Calculated properties

Crystal	System	Theory	Result
Al(CH$_{3}$)ClI on Al/Cu-terminated θ-CuAl$_{2}$(101)	-	rev-vdW-DF2	d$_{min}$(Al–Cu), adsorbate Al to surface Cu 2.37 angstrom; shortest Al(adsorbate)–Al(surface) bond length 3.11 angstrom; d$_{min}$(Cl–Al), adsorbate Cl to surface Al 2.33 angstrom; d$_{min}$(I–Al), adsorbate I to surface Al 2.96 angstrom; aluminum–carbon bond length in the adsorbate 1.96 angstrom; carbon–hydrogen bond length in the adsorbate 1.10 angstrom
Al(dmap)(CH3)2 adsorbed on Al/Cu-terminated η2-CuAl(001) (axes b < c < a)	dmap: 1-dimethylamino-2-propoxide	rev-vdW-DF2	d$_{min}$(Al–Cu), adsorbate Al to surface Cu 2.52 angstrom; shortest Al(adsorbate)–Al(surface) bond length 2.67 angstrom; d$_{min}$(C–Al), adsorbate C to surface Al 2.26 angstrom; d$_{min}$(O–Al), adsorbate O to surface Al 1.91 angstrom; d$_{min}$(N–Al), adsorbate N to surface Al 2.18 angstrom; longest Al–C bond in the adsorbed species 2.12 angstrom